| Crystal | System | Method | Remark | Result |
|---|---|---|---|---|
| an isolated pair of neutral Ta and Re atoms | lowest electronic state found, relative to the separate atoms | scalar-relativistic ωB97M-V | not checked against measurements; lacks spin-orbit coupling, which matters here | pair interaction energy at an interatomic distance of 1.1 Å 156.6 eV; pair interaction energy at an interatomic distance of 1.2 Å 92.63 eV; pair interaction energy at an interatomic distance of 1.3 Å 53.69 eV; pair interaction energy at an interatomic distance of 1.4 Å 29.88 eV; pair interaction energy at an interatomic distance of 1.5 Å 15.49 eV; pair interaction energy at an interatomic distance of 1.6 Å 7.009 eV |
| C vacancy with 4 N in place of 4 Si beside it near the interface of SiO2 on the polar faces of 4H-SiC | 3.8 Å deep in 4H-SiC, interface 1, Si-face (0001) 4H-SiC/SiO2 | HISS | one site in one model; shallow levels aren't counted; includes a wider rearrangement of the stack | trap charge state in equilibrium with E_F at E_v of 4H-SiC 4 e; defect charge state with the Fermi level at the conduction band edge of 4H-SiC -1 e |
| α-cristobalite SiO2(101) with 4.9 single silanols per nm² | surface O atom (bonded to H and Si, and to Hf of the adsorbate; level with the adsorbate-free surface's top heavy atom) beside the adsorbed product of the step O-H* + Hf(OMe)4 → O-Hf(OMe)3* + MeOH, coverage 0.61 per nm² | r²SCAN ΔSCF on r²SCAN+rVV10 geometries | its lab check passed, but had no case like this; the product may have lower forms | O 1s core-level binding energy (CLBE, from the surface's pre-adsorption vacuum level, aligned to one measured peak) 539.51 eV; XPS chemical shift of O 1s from the substrate component 1.53 eV; O 1s initial-state shift vs. the substrate line 1.31 eV; core-hole screening contribution to the O 1s BE shift relative to the substrate signal 0.22 eV |
| slab model of the orthorhombic Pbcn ZrO2 (111) surface (free-standing, 5 cation layers) | reference cell for hkl: 5.0 × 5.6 × 5.2 Å, O → NH substitutions per face: 2 per 48 Å² | LDA on r²SCAN+rVV10 geometries | not checked against measurements; the Pbcn crystal isn't quite a minimum; it may have no barrier to the lower form; only metastable | surface energy γ (mean of both faces, relative to the crystal and free NH3 and H2O at 0 K) 2.23 J/m²; E − E_ref (ref.: bulk monoclinic P21/c with isolated NH3 and H2O at 0 K) 870.2 meV per cation; ΔE_rxn of the bare slab with NH3, evolving H2O, per O exchanged for NH (negative if exothermic) 1.173 eV |
| CO adsorbed on Ge(100)-(2×1), with one Cl on each dimer atom | coverage 0.78 per nm², intact | r²SCAN+rVV10 | not checked against measurements | binding energy to the surface (negative if bound) -0.10 eV |
| the reaction CH3N(CH)CH* → CH3NCH* + CH* on Ir(111) | - | r²SCAN+rVV10//rev-vdW-DF2 | the same calculation in rev-vdW-DF2 missed its lab check | E_a from the adsorbed reactant 0.91 eV |
| gas-phase ion-pair formation e⁻ + GeMe3(iPr) → GeMe2(iPr)⁺ + CH3⁻ + e⁻ | - | PBE0-D3(BJ)//ωB97X-D3(BJ) | not checked against measurements | thermochemical reaction threshold ΔE(0 K) 9.56 eV |
| CH3C(C)CHC(C)CH3(a) → CH3C(C)CH(a) + CH3CC(a) on nitrogen-precovered ruthenium (0001) at 3.9 N nm⁻² | cell cross-section 1.02 nm^2 | rev-vdW-DF2 | the layer rearranges into a higher form than its reference, and a lower one may exist; the search may have missed a lower arrangement of the layer | length of the breaking C-C bond at the TS 2.10 Å; transition-state imaginary-mode wavenumber with immobile slab atoms, sign dropped 381 cm-1; q_Bader(ads) at the TS -1.05 e; ΔE_ZPE‡ for the forward reaction -0.11 eV |
| monoclinic Hf0.5Zr0.5O2, space group P21/c, doped with strontium (3.12% of cation sites) and containing 1.56% compensating oxygen vacancies | film constrained in plane to the (001) net of the polar phase, biaxially strained by +1%, own lowest-energy orientation, alloy modeled by one Zr16Hf15SrO63 SQS | r²SCAN+rVV10 | not checked against measurements | calculated band gap (counting any defect levels) 4.27 eV |
| SiN:H (amorphous, H content 20 at.%, model Si44N62H26) | reaction Si-N + H2 → Si-H + H-N of one molecule with one Si-N bond, at one 1.78 Å bond picked for a low product, with the attacked Si bonded to 4 N, and the leaving N to 3 Si at angles of 124° and 124° to the bond, with the molecule beside it, before it reacts | r²SCAN+rVV10 | the glass is a bond-switching model | Bader effective charge of the Si being attacked 3.04 e; leaving N Bader charge -2.28 e; net atomic charge of the molecule's attacking H from Bader analysis 0.02 e; QTAIM charge of the transferred H atom -0.03 e |
| Ag impurity at the Σ5 (310)[001] symmetric tilt grain boundary in face-centered cubic Rh | solute coverage of one atom per 0.91 nm² | PBEsol | only its sign in r2SCAN was checked against measurements | free-surface minus interface segregation energy per solute atom (Rice-Wang, negative = embrittling), with the solute at its as-cleaved surface site -0.47 eV |
| the gas-phase ligand exchange Ni(acac)2 + AlH3 → NiH(acac) + AlH2(acac) | acac: acetylacetonate | transition-state theory with Eckart tunneling on PW6B95-D3(BJ)//ωB97X-D3(BJ) | not checked against measurements; in ωB97M-V at 300 °C it's limited by collisions, so only an upper bound; a ground state's spin is unsure; overstated, as the saddle lies below the reactants | log₁₀ of the rate coefficient in cm³ molecule⁻¹ s⁻¹ at 100 °C in the high-pressure limit -9.4; log₁₀ of the rate coefficient in cm³ molecule⁻¹ s⁻¹ at 200 °C in the high-pressure limit -9.3; log₁₀ of the rate coefficient in cm³ molecule⁻¹ s⁻¹ at 300 °C in the high-pressure limit -9.3; log₁₀ of the rate coefficient in cm³ molecule⁻¹ s⁻¹ at 400 °C in the high-pressure limit -9.2 |